Simulation summary

When MgCd3SeTe3 (R3m) (+2.4% shear strain between [11-20] and [0001]) is calculated with PBEsol, the lowest optical-branch frequency at the BZ center (negative for an imaginary mode) is 23.12 cm^-1.
When LiInSSe (I212121, orthorhombic) (uniaxial [100] strain of -1.5%) is calculated with r²SCAN (remark: without LO-TO splitting), the top zone-centre optical mode is 360 cm^-1.
When CaAg2SiS4 (I222, orthorhombic) is calculated with PBEsol, the formation energy per atom is -0.84 eV/atom.
We ran r2SCAN+D3(BJ) on In2Ga3Sb5 (I-4m2) and found that its mean atomic volume is 30.8 Å3/atom.
When YAuZnAl2 (I4mm, tetragonal) (in the YCuZnAl2 lattice) is calculated with r²SCAN, the nearest-neighbor distance averaged over all atoms is 2.587 Å and the ⟨d_NN⟩ (Au site, 5-fold coordination) is 2.487 Å.
We ran DD-r2SCANH on Ag2VPO6 (C2/m) (+1% biaxial strain in the (010) plane) and found that its computed minimum direct band gap is 4.064 eV.
When KBaSc2O6 (P4/mmm, tetragonal) is calculated with MACE-MPA-0 (machine-learned potential), the formation energy per atom is -2.52 eV/atom.
We ran WC on SrCa2NSb (P4/mmm, tetragonal) and found that its mean atomic volume is 24.0 Å3/atom.
We ran PET-MAD-S 1.6+D3(BJ) (machine-learned potential) on CaSF6 (C2, monoclinic) (remark: doubtful: it relaxed to a cell whose proportions differ from the given one's by over 8%) and found that its mean atomic volume is 13.3 Å3/atom.
We ran B3PW91 on Rb2ZrClBr5 (I4mm, tetragonal) and found that its computed band gap E_g is 4.32 eV.
When CrNi5 (F-43m, cubic) is calculated with r²SCAN (remark: not the ground state), the formation energy per atom is 0.17 eV/atom.
When Ti5MoAu2 (P-4m2, tetragonal) is calculated with r²SCAN, the formation energy per atom is -0.35 eV/atom.
When D022 VAl3 (I4/mmm) (+0.5% biaxial strain in the (110) plane) is calculated with PBEsol+DMFT, the maximum long-time d-shell magnetic moment in the paramagnetic phase is 0.155 Bohr magnetons, the maximum instantaneous local moment of a d shell is 1.850 Bohr magnetons and the quasi-particle mass in units of the bare band mass is 1.265.
We ran PBEsol on Nb2Zr2C3 (R3m) and found that its electronic DOS in a window of about ±0.2 eV centered on the Fermi energy is 0.462 states/eV per atom.
When Pd2AgSn2 (P-3m1) is calculated with HISS+SOC, the mean atomic volume is 19.6 Å3/atom.
We ran HSE06+D3(BJ) on Zn2SiGeSe6 (R3, rhombohedral) (uniaxial [0001] strain of +0.75%) and found that its lowest optical-branch frequency at the BZ center (negative for an imaginary mode) is 45.90 cm^-1.
We ran LDA on InGaAl2As2Sb2 (P2, monoclinic) (remark: doubtful: the gap is so narrow that the bands may be inverted) and found that its hole effective mass (harmonic mean over directions) is 0.108 m_e.
We ran r²SCAN on Rb2CdGeS4 (I-4, tetragonal) (in the K2CdGeS4 lattice) (remark: without LO-TO splitting) and found that its top zone-centre optical mode is 399 cm^-1.
We ran PBEsol on BaPtNi (Imma, orthorhombic) and found that its computed band gap E_g is 0.00 eV.
When InHSe (P-1, triclinic) is calculated with rVV10 (remark: without LO-TO splitting), the top zone-centre optical mode is 4259 cm^-1.
Measurements on Li3Sb (hexagonal, P63/mmc) find a band gap of 1.0 eV (n-type). We ran vdW-DF3-opt1 on Li3Sb (lithium antimonide) (Pm-3n, cubic) and found that its computed band gap E_g is 0.52 eV.
When CdMg2SeTe2 (C222, orthorhombic) (in the CdMg2STe2 lattice) is calculated with HSE06, the computed minimum direct band gap is 1.757 eV.
When LiCuGa2Se3S (P1) is calculated with rMS-RPBEl, the hole effective mass (harmonic mean over directions) is 0.547 m_e.
We ran r²SCAN on Ti4PAsBiSb (P2/m, monoclinic) and found that its formation energy per atom is -0.76 eV/atom.
We ran r²SCAN on chalcopyrite magnesium silicon phosphide (I-42d, tetragonal) (strained +0.75% in shear between [100] and [001]) and found that its nearest-neighbor distance averaged over all atoms is 2.324 Å, its shortest center-to-vertex distance in the Si coordination polyhedron is 2.251 Å and its maximum distance from Si to its first-shell neighbors is 2.256 Å.
We ran HSE06 on Nb4MoWC2N4 (Cm, monoclinic) and found that its longitudinal sound velocity v_l (polycrystalline) is 8.510 km/s, its polycrystalline transverse sound velocity is 5.125 km/s and its Debye temperature from elastic constants is 768.6 K.
We ran HSE06 on Rh2FeSb (I4/mmm) and found that its computed band gap E_g is 0.00 eV.
We ran MACE-MPA-0 (machine-learned potential) on HfGe2 (Cmcm) (-3% biaxial strain in the (010) plane) and found that its energy difference ΔE with respect to the unstrained lattice is 28.57 meV per atom and its average of the two in-plane principal stresses (tension taken as positive) is -9.109 GPa.
We ran PBEsol on MgAuZn2Se4 (I-42m, tetragonal) and found that its electronic DOS in a window of about ±0.2 eV centered on the Fermi energy is 0.581 states/eV per atom.
We ran MACE-MPA-0+D3(BJ) (machine-learned potential) on Al3As2Sb (Imm2, orthorhombic) and found that its lowest optical-branch frequency at the BZ center (negative for an imaginary mode) is 78.92 cm^-1.
We ran MACE-MPA-0 (machine-learned potential) on CGe2Si5 (Pmm2) and found that its formation energy per atom is 0.21 eV/atom.
When CoPt3 (C2/m, monoclinic) (biaxial ε_∥ = +1.2%, (001) plane) is calculated with PBEsol, the lowest optical-branch frequency at the BZ center (negative for an imaginary mode) is 85.15 cm^-1.